Computed values

Compound; Symmetry; Case; Functional; Remark; Result
WCl₅ on Cl-terminated Si₀.₅Ge₀.₅(100)-(2×1), with one Cl per dimer atom; -; intact molecule, surface coverage 0.82 nm^-2; r²SCAN+rVV10; one random arrangement of the alloy; "shortest nonbonded distance from adsorbate W to surface Cl 4.00 Å; largest change in W-Cl bond length on adsorption -0.009 Å"
initially bare MgO(100) surface with O replaced by 2 Cl (5.7 per nm²); -; recoil ejection of MgCl from the surface, kick along the outward normal to the group MgCl as a whole with ligands that it shared with its neighbours, which has 5 Mg-Cl and 1 Cl-Mg bonds to the surface and whose Mg lies 1.42 Å below the highest atom, 1.41 nm² cell at 0 K, one trajectory after a recoil of 7.92 eV, the departing fragment being the kicked atoms with any ligands that hung on them, less any that have broken away; r²SCAN molecular dynamics; -; "magnetic moment within the departing fragment's atomic spheres (at 88.63 fs) 0.00 μB; magnetic moment within the departing fragment's atomic spheres (at 113.99 fs) 0.00 μB; magnetic moment within the departing fragment's atomic spheres (at 140.81 fs) 0.00 μB; magnetic moment within the departing fragment's atomic spheres (at 170.06 fs) 0.00 μB; magnetic moment within the departing fragment's atomic spheres (at 208.69 fs) 0.00 μB; magnetic moment within the departing fragment's atomic spheres (at 258.55 fs) 0.00 μB"
hydrolytic cleavage of the germanium–silicon bond of the SiGe model compound Ge(OH)₃-SiH₃ facilitated by aqueous NH₃; -; 3 extra explicit H2O, [etchant] = 1 M, associative pathway; ωB97M-V/SMD//B3LYP-D4; this method missed its lab check; electronic energy of the product complex relative to the separated reactants -50.6 kJ/mol
bare InP(110) following iodine adsorption, 2.7 × 10¹⁴ cm⁻² I added; -; removal of one surface atom as InI3(g), surface unit cell of 1.47 nm²; HSE06//r²SCAN+rVV10; "not checked against measurements; a rebuilt layer, which a real surface needn't reach; an upper bound"; removal energy (at the easiest site found, with any ligands taken from the surface) 4.13 eV
a-InZnO (In:Zn = 5:1); -; "H atom (neighbours In at 1.79 Å (which has 5 O), In at 2.24 Å (6 O); nearest O at 2.31 and 2.54 Å) at interstitial H (charge -1; as H on metal; nearest metals In at 1.8 Å, In at 2.2 Å, In at 2.8 Å, In at 3.0 Å and In at 3.3 Å)"; r2SCAN; "such values missed their lab check, which had only other elements; a learned potential made the glass; the structure isn't a minimum in HSE06; usually not the lowest form at this charge"; "quadrupole coupling C_Q of ²H 0.043 MHz; field-gradient asymmetry η 0.43"
SiO₂ on Si₀.₇₅Ge₀.₂₅(110) strained to the silicon lattice; -; Si dangling bond (backed by three Si, a centre of the Pb family) near the interface, 0.9 Å into the Si0.75Ge0.25 from interface 1, total charge 0, reaction: Si-H → bare Si + H on a nearby anion; HSE06 + transition-state theory with a kT/h prefactor; "one path at one site in one model; this method missed its lab check"; "log10 of the zero-point-corrected forward rate per second (at 125 °C) -12.9; log10 of the zero-point-corrected forward rate per second (at 400 °C) -2.1"
Si2N2O; Cmc21; vacancy of O next to interstitial H, charge +1, atom: O with 2 Si at 1.62 Å, 3.2 Å from the defect; HSE06 ΔSCF on r²SCAN geometries; "such values missed their lab check; the H fills the vacancy"; core-level O 1s binding-energy shift (relative to the perfect crystal) 0.67 eV
LaCl₃ (101̄0) surface; -; reaction La* + 3 Cl* + 3 HBr(g) → La vacancy + LaBr3(g) + 3 HCl(g) at a top La atom (originally bonded to 8 Cl), surface unit cell of 1.96 nm²; r²SCAN+rVV10; this method missed its lab check on which materials etch; overall reaction energy per atom removed 4.75 eV
gas-phase insertion TaH3Cp2 + SiCl2 → TaH2(SiHCl2)Cp2; -; -; transition-state theory with Eckart tunneling on ωB97M-V//ωB97X-D3(BJ); "this method missed its lab check on rates; overstated, as the saddle lies below the reactants; may be far slower at low pressure"; "log10 of the rate constant in cm³ molecule⁻¹ s⁻¹ (100 °C, high-pressure limit) -9.7; log10 of the rate constant in cm³ molecule⁻¹ s⁻¹ (200 °C, high-pressure limit) -10.5; log10 of the rate constant in cm³ molecule⁻¹ s⁻¹ (300 °C, high-pressure limit) -11.3; log10 of the rate constant in cm³ molecule⁻¹ s⁻¹ (400 °C, high-pressure limit) -11.9"
α-cristobalite SiO₂(101) slab bearing 4.9 single silanols (≡Si-OH) per square nanometer of surface; -; band of the Si-O stretch of OH bonded to Hf and Si (one mode per cell) at the reacting site after the step O-H* + HfI4 → O-HfI3* + HI, 1.6 nm² supercell; rev-vdW-DF2; "not checked against measurements; the product may have lower forms; less sure, as it couples to atoms that were held"; infrared intensity (per cell, field normal to the surface) 39 km/mol
a-InGaO (In:Ga = 1:2); -; "O atom (bonded to 1 In and 2 Ga; 2.46 Å from the defect) at an O vacancy holding one H (charge +1; as H on metal; the missing O was bonded to 3 Ga; nearest metals Ga at 1.6 Å, Ga at 2.8 Å, Ga at 2.9 Å, In at 3.1 Å and Ga at 3.5 Å)"; LAK on r²SCAN geometries; "such values missed their lab check; a learned potential made the glass"; quadrupole coupling C_Q of ¹⁷O -5.91 MHz
OsAl; Pm-3m; V on Al's site; RPBE on r²SCAN geometries; not checked against measurements; solution energy (against bulk V and bulk Al) -0.38 eV
hydroxylated (010) surface of β-Ga₂O₃ with terminal and bridging OH densities of 5.8 and 5.8 nm⁻², respectively; -; reaction O-H* + SnCl4 → O-SnCl3* + HCl (first ligand exchange), surface cell area 1.37 nm²; RPBE//r²SCAN+rVV10; "r2SCAN+rVV10 missed its lab check on barriers; the path ends above the lowest product, and the step's own rise may be far lower"; overall barrier (largest rise from any state to a later one, desorption included) 1.30 eV
Mo; #229; random substitution of molybdenum by chlorine, c = 6.0/100 per lattice site; r²SCAN on PBEsol geometries; -; "rough share of the projected density of states at the Fermi level (on Mo) 98 %; rough share of the projected density of states at the Fermi level (on Cl) 2 %"
Ru(CO)₂(ads) on RuAl(110) with Al/Ru termination; -; -; rev-vdW-DF2; this method missed its lab check; formation energy (against Ru(s), CH4(g), H2O(g) and H2(g)) 2.63 eV
ZnO; #186; hexagonal wurtzite, tensile loading parallel to [101̄1], cell otherwise free to deform; r2SCAN; on a k-mesh that may miss the band edges; "computed band gap (at 0% tensile strain) 1.23 eV; computed band gap (at 1% tensile strain) 1.22 eV; computed band gap (at 2.5% tensile strain) 1.19 eV; computed band gap (at 5% tensile strain) 1.15 eV; computed band gap (at 7.5% tensile strain) 1.09 eV; computed band gap (at 10% tensile strain) 1.03 eV"
ScAl; Pm-3m; B trapped at a vacancy of Al, B next to 8 Sc and 6 Al; r2SCAN; not checked against measurements; "binding energy of interstitial B to the vacancy (positive if they attract, without zero-point energy) 0.67 eV; binding energy of interstitial B to the vacancy (positive if they attract, with zero-point energy) 0.74 eV"
amorphous In-Ga-Zn-O (In:Ga:Zn = 1:2:1); -; "O atom (bonded to 1 In and 2 Ga; 3.85 Å from the defect) at an O vacancy holding two H (charge 0; as two H on metals; the missing O was bonded to 1 In, 1 Ga and 1 Zn; nearest metals Zn at 1.8 Å, Ga at 2.1 Å, In at 2.6 Å, Ga at 3.1 Å and Ga at 3.2 Å)"; HSE06 on r²SCAN geometries; "such values missed their lab check; a learned potential made the glass"; quadrupole coupling C_Q of ¹⁷O 5.94 MHz
sublimation Cd2(C7H14NS2)4(s) → Cd2(C7H14NS2)4(g) (C7H14NS2 has SMILES CC(C)N(C(=S)[S-])C(C)C); -; 2 formula units per primitive cell of the P21/c molecular crystal; r²SCAN+rVV10//rev-vdW-DF2; the same calculation in rev-vdW-DF2 missed its lab check on differences between like compounds; "static sublimation energy (no vibrations) 272.7 kJ/mol; sublimation enthalpy at 298 K 269.6 kJ/mol"
gas-phase dissociative ionization e⁻ + AlMe2(acac) → AlMe(acac)⁺ + CH3 + 2 e⁻; -; acac: acetylacetonato; CCSD(T)//ωB97X-D3(BJ); not checked against measurements; thermochemical threshold energy at 0 K 8.67 eV
a-GaZnO (Ga:Zn = 2:1); -; "H atom (of a hydroxyl; nearest O at 1.008 and 1.56 Å; its O has Ga at 1.92 Å (which has 4 O), Zn at 2.05 Å (3 O), Zn at 2.28 Å (5 O)) at interstitial H (charge -1; as a hydroxyl; nearest metals Ga at 2.3 Å, Zn at 2.4 Å, Ga at 2.5 Å, Ga at 2.5 Å and Zn at 2.7 Å)"; HSE06 on r²SCAN geometries; "such values missed their lab check, which had only other elements; a learned potential made the glass; metals trap two of the electrons; includes a lasting rearrangement of the glass"; "quadrupole coupling C_Q of ²H 0.171 MHz; field-gradient asymmetry η 0.12"
h-BN; #194; O-on-N substitution neighboring a N-on-B antisite, at the measured lattice, charge 0, spin 1/2, about Cs symmetry, nucleus: B with 3 N at 1.44 to 1.45 Å, 3.25 Å from the atom with the most spin; HSE06; -; "quadrupole coupling eQVzz/h of ¹¹B 3.72 MHz; field-gradient asymmetry η 0.03; net spin on the atom (in its Voronoi cell) 0.001 electrons; net p spin on the atom (in its PAW sphere) 0.001 electrons"
TaAs; I41md; free-standing 1.86 nm diameter [100] nanowire, 54 atoms per repeat, as Ta27As27; r2SCAN; -; "share of the bulk's bonds lost in the ideal cut (bonds of up to 3.13 Å) 12 %; share of undercoordinated atoms in the ideal cut 33 %"
SiH3SiHSiH3 adsorbed on Si-terminated CoSi2(111) precovered with 2.7 Me-amd per nm²; -; 1.49 nm² cell, Me-amd: N,N'-dimethylacetamidinate; r²SCAN+rVV10//rev-vdW-DF2; "the same calculation in rev-vdW-DF2 missed its lab check on clean surfaces; a bond is so stretched that an adsorbate may be little more than its pieces; an adsorbed state may be short-lived; the layer has a lower arrangement that the search missed; the clean surface was searched harder than the layer; the clean surface's cell may differ in width"; change in adsorption energy from the clean surface (positive if weaker) 1.23 eV